Calculated properties

Calculations on Ta4HfNbC6 (Cmmm, orthorhombic) with LDA yield a computed band gap of 0.00 eV.

Calculations on Y2AlIn5 (I4/mmm) with PBE yield a bulk modulus of 56 GPa.